DFT results

According to HSE06-D3(BJ)//r²SCAN+rVV10, the etch step HBr(g) → Br (on 2 Hf) + H (on 1 O) (HBr splitting its H-Br bond, starting over Hf and O) on clean (001) facet of m-HfO2 (1.06 nm² cell) (remark: not checked against measurements; the surface is metastable, as it has a lower form) has a ΔE_rxn (separated reactants → product) of -1.75 eV.
At the PBEsol on r²SCAN geometries level, amorphous TaN with one Ta atom replaced by Ge (mean over sites) (remark: not checked against measurements; a learned potential made the glass; some hops don't start from their lowest state; some hops end in hardly any well; the glass settled further at some sites; some hops differ from the host atom's; sites were chosen for an easy hop of the host's atom) shows an activation energy offset from tantalum self-diffusion by vacancy hopping (migration energy difference minus vacancy binding energy) of -1.33 eV.
At the r²SCAN+rVV10 level, HfCl4 adsorbed on a full inhibitor layer of (dimethylamino)trimethylsilane (bound by SiMe3(NMe2) + H* → SiC3H9* + C2H7N; 3.9 per nm²), less one molecule per cell, on amorphous Ta2O5 with 4.7 OH per nm² (1.27 nm² cell) (remark: not checked against measurements; one patch of a glass that a learned potential made; the slab has a lower form) shows a non-dissociative adsorption energy (negative if bound) of -0.87 eV.
According to DFT (r2SCAN), the Ta adatom on Si-terminated C40 TaSi2(10-11) (top atoms shifted to the lowest form found in the cut's own cell) (remark: not checked against measurements; its lowest form is Ta on Si's site plus Si adatom) has an E_form^eff (T = 300 °C, vs. bulk crystal at exact stoichiometry) of 1.48 eV.
At the ωB97M-V//r²SCAN+rVV10 level, the reaction O-Mo(NtBu)2(NMe2)* + H2S → O-Mo(NtBu)2(SH)* + HNMe2 (co-reactant's ligand exchange; following O-H* + Mo(NtBu)2(NMe2)2 → O-Mo(NtBu)2(NMe2)* + HNMe2; the grafted Mo is bonded to one O of the surface) on hydroxylated α-cristobalite SiO2(101) with 4.9 single silanols per nm² (1.63 nm² cell) (remark: not checked against measurements) shows a binding energy before reaction (negative if bound) of -0.41 eV, an E(separated products) − E(separated reactants) of 0.00 eV, an E(separated products, best site found) − E(separated reactants) of -0.27 eV, an E(adsorbed products) − E(separated reactants), before desorption of -0.45 eV and a desorption energy of the gas-phase product of 0.44 eV.
According to ωB97M-V/SMD//B3LYP-D4 with no outer waters, [Zr(NO3)(OH)3(H2O)2] dissolved in water (distorted octahedral, singlet, ligand bound by 1 O; ligand, in any protonation state: nitrate) has a HOMO energy level (E_HOMO) of -10.683 eV, an E_LUMO (possibly a diffuse state) of 0.533 eV, a gas-to-solution transfer energy (continuum solvent model) of -165.2 kJ/mol and a magnitude of the dipole moment of 12.64 D.
According to PBE0-D3(BJ), the gas-phase reaction WBr → W + Br has a d_reactant(W-Br), leaving ligand of 2.409 Å, a total Mayer-Wiberg bond order to the leaving ligand of 1.02, an inverse compliance constant of the breaking bond of 219 N/m, a Bader charge of the leaving ligand in the reactant of -0.54 e and a bond snapping energy (electronic, unrelaxed fragments) of 352 kJ/mol.
At the PBEsol ΔSCF on r²SCAN+rVV10 geometries level, an O atom (bonded to Ru, and to Si of the surface; one of 3 alike) of intact adsorbed RuO4 on pristine (010) facet of Pnma NiSi (smallest lattice constant b) (coverage 0.89 per nm²) (remark: not checked against measurements; the thin slab distorts; the surface is metastable, as it has a lower form; partly dissociated, with a bond stretched by over 18%; at best metastable, as a reacted form is lower) shows an O 1s binding energy shift relative to O bonded to Ru in gas-phase RuO4 (work function of the adsorbate-free surface added) of -5.13 eV.
At the harmonic free energies on r²SCAN+rVV10//rev-vdW-DF2 level, NH3 adlayer on the Rh(111) surface (1.01 nm² cell) (remark: rough, and ignores reactions) shows a thermodynamic equilibrium coverage (T = 200 °C, p = 10 Pa NH3) of 1.0 per nm², a thermodynamic equilibrium coverage (T = 300 °C, p = 10 Pa NH3) of 0.0 per nm² and a thermodynamic equilibrium coverage (T = 400 °C, p = 10 Pa NH3) of 0.0 per nm².
According to LAK on r²SCAN geometries, the 12 In atoms in amorphous In-Ga-Zn-O (In:Ga:Zn = 1:3:2) (defect-free, quenched sample 5) (remark: such values missed their lab check, which had only other elements; a learned potential made the glass) has a ¹¹⁵In C_Q magnitude averaged over all sites of 194 MHz, a ¹¹⁵In QCC C_Q (mean magnitude over the 7 atoms with an oxygen coordination number of 5) of 213 MHz and a ¹¹⁵In QCC C_Q (mean magnitude over the 5 atoms with an oxygen coordination number of 6) of 167 MHz.
According to DD-r²SCAN + one-dimensional multiphonon theory with HSE06 coupling, a Ge self-interstitial in zinc-blende Si0.5Ge0.5 (an ordered alloy, net spin 1 μB at charge +1 and 0 μB at charge 0, in a metastable form at charge +1) (remark: one charge is never the lowest (negative U); the same atoms are lower as another defect; one vibration describes it poorly; such values missed their lab check badly, and real capture can be far faster) has a σ_p(T = 300 K) for direct multiphonon capture of a hole at a defect of charge 0 of 6.6e-15 cm².
At the HSE06 ΔSCF on r²SCAN+rVV10 geometries level, a C atom (in C2H5S; bonded to 3 H and C) of reacted EtSH (split into C2H5S (on Zr) and H (on O)) on hydroxylated (-111) surface of monoclinic ZrO2 with 4.5 bridging OH groups per nm² (coverage 0.75 per nm²) (remark: not checked against measurements; other products may be lower) shows a C 1s BE shift referenced to C with 3 H and one C as bonded neighbours in ethanethiol vapour of -1.60 eV.
At the r²SCAN-D4//ωB97X-D3(BJ) level, the reactant complex of the gas-phase protolysis Ru(EtCp)2 + HCOOH → Ru(EtCp)(HCOO) + EtCpH (singlet; EtCpH: 1-ethylcyclopentadiene) (remark: not checked against measurements) shows a H_rel (298 K, separated reactants as zero) of -33.3 kJ/mol.
According to r²SCAN with semicore states, the 60 Ga atoms in amorphous Ga-Zn oxide (Ga:Zn = 5:1) (defect-free, quenched sample 1) (remark: such values missed their lab check; a learned potential made the glass) has an avg. ⁷¹Ga QCC magnitude (C_Q, all sites) of 17.2 MHz, an average absolute ⁷¹Ga NQCC (C_Q) across the 29 sites bonded to 4 O atoms of 17.1 MHz and an average absolute ⁷¹Ga NQCC (C_Q) across the 31 sites bonded to 5 O atoms of 17.4 MHz.
According to harmonic transition-state theory on optB88-vdW//rev-vdW-DF2, Al(CH3)3F(a) → Al(CH3)2F(a) + CH3(a) at the Al-terminated RuAl(100) surface (remark: the same calculation in rev-vdW-DF2 missed its lab check on barriers; the saddle has no imaginary mode on a rigid slab) has a log10 of the forward rate constant in s⁻¹ at 200 °C of 11.7, a log10 of the forward rate constant in s⁻¹ at 300 °C of 11.9, a log10 of the forward rate constant in s⁻¹ at 400 °C of 11.9 and a log10 k_b (s⁻¹ per site, unit coverages) at 300 °C of 8.3.
At the harmonic transition-state theory on optB88-vdW//rev-vdW-DF2 level, CH2CC* → CH2* + C2* on Si-terminated RhSi(011) (MnP type, lattice parameters b < a < c) (remark: the same calculation in rev-vdW-DF2 missed its lab check on barriers) shows a log10 of the forward rate constant in s⁻¹ at 200 °C of 1.3, a log10 of the forward rate constant in s⁻¹ at 300 °C of 3.4, a log10 of the forward rate constant in s⁻¹ at 400 °C of 4.9 and a log10 k_b (s⁻¹ per site, unit coverages) at 300 °C of 8.1.
At the a mean-field microkinetic model on r²SCAN+rVV10//rev-vdW-DF2 (worse than guessing on published processes) level, thermal ALD of RhAl on Al/Rh-terminated RhAl(110) from RhCp(CO)2, then Al(CH3)3, then H2 (doses: 10 Pa for 2 s then 100 Pa for 10 s then 100 Pa for 10 s, with 5 s purges) (remark: this model missed its lab check; the model has no sink for the precursor's carbon, so any that stays limits growth; self-limited growth, off the film's composition) shows a net Al gain per ALD cycle at a substrate temperature of 200 °C of 0.84 atoms/nm² and a net Rh gain per ALD cycle at a substrate temperature of 200 °C of 4.0 atoms/nm².
At the ωB97M-V//ωB97X-D3(BJ) level, the product complex of the gas-phase ligand exchange Co(tmeda)Cl2 + AlH3 → CoH(tmeda)Cl + AlH2Cl (quartet; tmeda: tetramethylethylenediamine) (remark: not checked against measurements) shows a H_rel (298 K, separated reactants as zero) of -131.9 kJ/mol.
According to ωB97M-V//ωB97X-D3(BJ), the reaction SnF3Br(g) + e⁻ → SnF3⁺(g) + Br(g) + 2e⁻ (remark: not checked against measurements) has a 0 K thermochemical threshold energy of 13.11 eV.
According to DFT (LDA), polar orthorhombic (Pca21) HfO2 with Zr on 50% of the cation sites, with the dopants filling adjacent cation planes in turn, normal to the polar phase's c axis (stress-free, Hf16Zr16O64 cell) (remark: not checked against measurements) has a B_H of 232 GPa and a Hill shear modulus, G_H of 115 GPa.
According to LAK on r²SCAN geometries, a Ga atom (bonded to 5 O; 3.48 Å from the defect) at an O vacancy holding two H (charge 0; as two H on metals; the missing O was bonded to 1 Ga and 2 Zn; nearest metals Zn at 1.5 Å, Zn at 2.7 Å, Zn at 2.8 Å, Zn at 3.5 Å and Ga at 3.5 Å) in InGaZnO4 in the amorphous state (remark: such values missed their lab check; a learned potential made the glass; the structure isn't a minimum in HSE06; includes a lasting rearrangement of the glass) has a ⁷¹Ga C_Q of -13.3 MHz.
At the ωB97M-V//ωB97X-D3(BJ) level, the bimolecular gas-phase exchange SiCl(CH3)3 + Al(CH3)3 → Si(CH3)4 + Al(CH3)2Cl shows a transmission coefficient κ (Eckart tunneling, highest TS, 100 °C) of 1, a transmission coefficient κ (Eckart tunneling, highest TS, 200 °C) of 1, a transmission coefficient κ (Eckart tunneling, highest TS, 300 °C) of 1 and a transmission coefficient κ (Eckart tunneling, highest TS, 400 °C) of 1.
According to rev-vdW-DF2 with HSE06 band edges, interstitial W in anatase (TiO2) (with the pure elements as reservoirs) (remark: a lower state may be missing; an unsure finite-size correction; not checked against measurements) has a midgap formation energy of -4.33 eV and an equilibrium charge state for a mid-gap Fermi level of 6 e.
At the HSE06 + transition-state theory with a kT/h prefactor level, a regular Si-O bond near the interface of amorphous HfO2 on amorphous SiO2 (1.3 Å into the amorphous SiO2 from interface 1, total charge 0, reaction: Si-O + a free H atom → Si• + H-O) (remark: one path at one site in one model; the bonds that change differ from those named; the path may cross electronic states; an end point may not be fully relaxed; more than one step, with one saddle converged; not checked against measurements) shows a base-10 logarithm of the zero-point-corrected forward rate in s⁻¹ at 125 °C of -11.3 and a base-10 logarithm of the zero-point-corrected forward rate in s⁻¹ at 400 °C of -1.2.
At the ωB97X-D3(BJ) level, gaseous SnMeI⁺ (doublet, cation of: iodo(methyl)tin) shows a q_Hirshfeld(Sn) of 0.73 e, a total Hirshfeld charge of the methyl group of 0.13 e, a q_Hirshfeld(I) of 0.14 e, an unpaired spin population on tin from Hirshfeld analysis of 0.51, a Hirshfeld spin population ρ_s(CH₃) of 0.29 and an unpaired spin population on iodine from Hirshfeld analysis of 0.20.
At the rev-vdW-DF2//r²SCAN+rVV10 level, the reaction HfCp(NMe2)3 → Hf(C5H5)(NMe2)2* + NMe2* (HfCp(NMe2)3 = (cyclopentadienyl)tris(dimethylamido)hafnium) at a full inhibitor layer of thiophene (bound by thiophene → C4H4S*; 2.7 per nm²) on W(110) (clean surface) (1.48 nm² cell) (remark: not checked against measurements; other bonds change too) shows a ΔE_TS (vs. separated reactants) of 0.44 eV, a ΔE‡ (from the adsorbed state) of 1.30 eV, a transition-state destabilization by the inhibitor (positive if raised), inhibited minus uninhibited surface at their respective best sites of 2.82 eV and a reaction energy before product desorption, relative to the separated reactants of -0.71 eV.
According to r²SCAN-D4//PBE0-D3(BJ), the gas-phase reaction B(hmds)3 → B(hmds)2 + hmds (hmds: bis(trimethylsilyl)amido) (remark: not checked against measurements) has a BDE_298 of 399.8 kJ/mol.
At the r²SCAN ΔSCF level, a substitutional Au impurity at the Hf site in ordered Hf0.5Zr0.5O2 (space group Pc) (polar orthorhombic phase, Hf and Zr in alternate (001) planes, charge -1, atom: Hf with 8 O at 2.03 to 2.48 Å, 4.8 Å from the defect) (remark: such values missed their lab check, which had only other elements; the frozen core may make Hf's shifts 10 to 20% too large) shows a change in hafnium 4f binding energy from its perfect-crystal value of -0.13 eV, a Hf 4f BE shift due to initial-state effects, relative to the perfect lattice of -0.08 eV and a final-state relaxation contribution to the Hf 4f BE shift from the perfect-lattice value of -0.05 eV.
At the LAK on r²SCAN geometries level, a Ga atom (neighbours O at 1.84, 1.85 and 1.93 Å; nearest metal Zn at 2.97 Å; 1.85 Å from the defect) with the most spin in its sphere at an O vacancy (charge +1; the missing O was bonded to 2 Ga and 2 Zn; nearest metals Ga at 1.9 Å, Zn at 2.4 Å, Zn at 2.4 Å, Ga at 2.7 Å and Ga at 3.5 Å) in amorphous In-Ga-Zn-O (In:Ga:Zn = 1:3:6) (remark: not checked against measurements; a learned potential made the glass; the isotropic part lacks core polarization; this form is never the stable one in HSE06) shows a ⁶⁹Ga isotropic hyperfine coupling constant of 2627 MHz, a principal hyperfine parameter A_ii(⁶⁹Ga), smallest by absolute value of 2550 MHz, an intermediate-magnitude principal value of the ⁶⁹Ga hyperfine tensor of 2551 MHz and a largest-magnitude principal value of the ⁶⁹Ga hyperfine tensor of 2782 MHz.
At the DFT (r2SCAN) level, a substitutional Pt impurity at the Si site in CoSi (space group P213) (remark: it's magnetic in only some functionals) shows an Ω_rel (supercell size: 216 sites) of 9.1 Å3, a nearest defect atom–Co distance of 2.51 Å and a Q_Bader(Pt), defect atom of -0.94 e.
According to hybrid DFT (HSE06), interstitial W in α-Al2O3 (charge +1, spin 1/2, about Ci symmetry, nucleus: Al with 6 O at 1.79 to 2.22 Å and 1 W at 2.28 Å, 2.28 Å from the atom with the most spin, mean of 2 alike) (remark: the isotropic part lacks core polarization) has a ²⁷Al Fermi contact coupling A_iso of -25.4 MHz and a ²⁷Al dipolar hyperfine coupling b (A_∥ = a_iso + 2b) of 0.70 MHz.
At the hybrid DFT (HSE06) level, the tetragonal polymorph of ZrO2 (P42/nmc) with 6.25% of its cation sites taken by Ga and 6.25% by Ta (stress-free, one quasi-random Zr28Ga2Ta2O64 cell) (remark: not checked against measurements; the tetragonal cell is distorted, and is tetragonal only on average) shows a shortest lattice parameter of the pseudocubic cell of 5.060 Å, an intermediate pseudo-cubic cell parameter of 5.066 Å and a length of the longest pseudocubic cell edge of 5.252 Å.